r2SCAN+rVV10 predicts that the (10-11) surface of Cs6OCl4 in R-3c has a surface energy σ of 0.27 J m⁻².